Calculated properties

We ran r2SCAN+rVV10 on CsLa3CCl6 in C2/m and found that its mean Bader effective charge Q_B of Cs is 0.89 e, its mean Bader effective charge Q_B of La is 1.76 e, its mean Bader effective charge Q_B of C is -1.42 e and its mean Bader effective charge Q_B of Cl is -0.79 e. When Sm2SiO4Se in Pbcm is calculated with r²SCAN, the mean Bader effective charge Q_B of Sm is 2.17 e, the mean Bader effective charge Q_B of Si is 3.30 e, the mean Bader effective charge Q_B of O is -1.59 e and the mean Bader effective charge Q_B of Se is -1.27 e. We ran r2SCAN+rVV10 on BiCuP2Se6 in P-31c and found that its mean Bader effective charge Q_B of Bi is 1.15 e, its mean Bader effective charge Q_B of Cu is 0.47 e, its mean Bader effective charge Q_B of P is 0.40 e and its mean Bader effective charge Q_B of Se is -0.40 e. We ran r²SCAN on TaIrGa in P-62m and found that its mean Bader effective charge Q_B of Ta is 1.30 e, its mean Bader effective charge Q_B of Ir is -1.48 e and its mean Bader effective charge Q_B of Ga is 0.18 e. When C18H15NO2 in P-1 is calculated with r2SCAN+rVV10, the mean Bader effective charge Q_B of C is 0.15 e, the mean Bader effective charge Q_B of H is 0.06 e, the mean Bader effective charge Q_B of O is -1.20 e and the mean Bader effective charge Q_B of N is -1.27 e. When Ag3(PO4)2 in P1 is calculated with r²SCAN, the mean Bader effective charge Q_B of Ag is 1.07 e, the mean Bader effective charge Q_B of P is 3.83 e and the mean Bader effective charge Q_B of O is -1.36 e. We ran r²SCAN on MgZrCoNi in F-43m and found that its mean Bader effective charge Q_B of Mg is 1.56 e, its mean Bader effective charge Q_B of Zr is 1.35 e, its mean Bader effective charge Q_B of Co is -1.33 e and its mean Bader effective charge Q_B of Ni is -1.58 e. When SrMnGe in P4/nmm is calculated with r²SCAN, the mean Bader effective charge Q_B of Sr is 1.31 e, the mean Bader effective charge Q_B of Mn is 0.46 e and the mean Bader effective charge Q_B of Ge is -1.77 e. We ran r²SCAN on La3Cu2Sn7 in Cmmm and found that its mean Bader effective charge Q_B of La is 1.41 e, its mean Bader effective charge Q_B of Cu is -0.38 e and its mean Bader effective charge Q_B of Sn is -0.50 e. We ran r²SCAN on NiIn2 in Fddd and found that its mean Bader effective charge Q_B of Ni is -0.46 e and its mean Bader effective charge Q_B of In is 0.23 e. We ran r2SCAN+rVV10 on ordered LaSb0.5P0.5 in R-3m and found that its mean Bader effective charge Q_B of La is 1.65 e, its mean Bader effective charge Q_B of Sb is -1.55 e and its mean Bader effective charge Q_B of P is -1.75 e. When CaHf15O31 in P1 is calculated with r²SCAN, the mean Bader effective charge Q_B of Ca is 1.58 e, the mean Bader effective charge Q_B of Hf is 2.73 e and the mean Bader effective charge Q_B of O is -1.37 e. When Ba(OH)2·3H2O in Pnma is calculated with r2SCAN+rVV10, the mean Bader effective charge Q_B of Ba is 1.68 e, the mean Bader effective charge Q_B of O is -1.31 e and the mean Bader effective charge Q_B of H is 0.61 e. When NiCr2O6 in P-1 is calculated with r2SCAN+U, the mean Bader effective charge Q_B of Ni is 1.41 e, the mean Bader effective charge Q_B of Cr is 2.14 e and the mean Bader effective charge Q_B of O is -0.95 e. When MnH10As4O16 in P-1 is calculated with r2SCAN+U+rVV10, the mean Bader effective charge Q_B of Mn is 1.62 e, the mean Bader effective charge Q_B of H is 0.66 e, the mean Bader effective charge Q_B of As is 2.85 e and the mean Bader effective charge Q_B of O is -1.23 e. When SrLa3O4Se3 in Amm2 is calculated with r²SCAN, the mean Bader effective charge Q_B of Sr is 1.58 e, the mean Bader effective charge Q_B of La is 2.04 e, the mean Bader effective charge Q_B of O is -1.37 e and the mean Bader effective charge Q_B of Se is -0.74 e. We ran r²SCAN on Sc4IrBi2 in I4/mcm and found that its mean Bader effective charge Q_B of Sc is 1.49 e, its mean Bader effective charge Q_B of Ir is -2.62 e and its mean Bader effective charge Q_B of Bi is -1.67 e. When Y3InGa in Fmm2 is calculated with r²SCAN, the mean Bader effective charge Q_B of Y is 1.46 e, the mean Bader effective charge Q_B of In is -2.10 e and the mean Bader effective charge Q_B of Ga is -2.28 e. When La3Co2Si4 in C2/m is calculated with r²SCAN, the mean Bader effective charge Q_B of La is 1.34 e, the mean Bader effective charge Q_B of Co is -0.64 e and the mean Bader effective charge Q_B of Si is -0.69 e. When YCu2Ga in P63/mmc is calculated with r²SCAN, the mean Bader effective charge Q_B of Y is 1.68 e, the mean Bader effective charge Q_B of Cu is -0.70 e and the mean Bader effective charge Q_B of Ga is -0.28 e. When Ti2FePd in P4/mmm is calculated with r²SCAN, the mean Bader effective charge Q_B of Ti is 1.28 e, the mean Bader effective charge Q_B of Fe is -1.23 e and the mean Bader effective charge Q_B of Pd is -1.33 e. We ran r²SCAN on NaYb2TaO6 in Pmn2_1 and found that its mean Bader effective charge Q_B of Na is 0.88 e, its mean Bader effective charge Q_B of Yb is 2.17 e, its mean Bader effective charge Q_B of Ta is 3.01 e and its mean Bader effective charge Q_B of O is -1.37 e. We ran r²SCAN on K2SnO3 in Pnma and found that its mean Bader effective charge Q_B of K is 0.84 e, its mean Bader effective charge Q_B of Sn is 2.36 e and its mean Bader effective charge Q_B of O is -1.35 e. When BaZnIn2Sn in I4mm is calculated with r²SCAN, the mean Bader effective charge Q_B of Ba is 1.25 e, the mean Bader effective charge Q_B of Zn is -0.27 e, the mean Bader effective charge Q_B of In is -0.13 e and the mean Bader effective charge Q_B of Sn is -0.72 e. When K2Cu3PdF12 in C2 is calculated with r2SCAN+U, the mean Bader effective charge Q_B of K is 0.94 e, the mean Bader effective charge Q_B of Cu is 1.46 e, the mean Bader effective charge Q_B of Pd is 1.87 e and the mean Bader effective charge Q_B of F is -0.68 e. When CaPd8Al4 in I4/mmm is calculated with r²SCAN, the mean Bader effective charge Q_B of Ca is 1.43 e, the mean Bader effective charge Q_B of Pd is -1.05 e and the mean Bader effective charge Q_B of Al is 1.74 e. We ran r2SCAN+rVV10 on ordered Sr0.5Ca0.5P in P-62m and found that its mean Bader effective charge Q_B of Sr is 1.41 e, its mean Bader effective charge Q_B of Ca is 1.42 e and its mean Bader effective charge Q_B of P is -1.41 e. We ran r2SCAN+rVV10 on C20H20AsF6O4S12 in P-1 and found that its mean Bader effective charge Q_B of C is 0.05 e, its mean Bader effective charge Q_B of H is 0.08 e, its mean Bader effective charge Q_B of As is 3.26 e, its mean Bader effective charge Q_B of O is -1.10 e, its mean Bader effective charge Q_B of S is 0.23 e and its mean Bader effective charge Q_B of F is -0.70 e. When Sr3Si2 in P4/mbm is calculated with r²SCAN, the mean Bader effective charge Q_B of Sr is 1.21 e and the mean Bader effective charge Q_B of Si is -1.67 e. When Ra2Sn in Fm-3m is calculated with r²SCAN, the mean Bader effective charge Q_B of Ra is 1.14 e and the mean Bader effective charge Q_B of Sn is -2.29 e. We ran r²SCAN on Ce5PrN6 in C2/m and found that its mean Bader effective charge Q_B of Ce is 1.78 e, its mean Bader effective charge Q_B of Pr is 1.70 e and its mean Bader effective charge Q_B of N is -1.77 e. When SrAl2(SeO3)4 in P-1 is calculated with r²SCAN, the mean Bader effective charge Q_B of Sr is 1.72 e, the mean Bader effective charge Q_B of Al is 2.60 e, the mean Bader effective charge Q_B of Se is 2.10 e and the mean Bader effective charge Q_B of O is -1.28 e.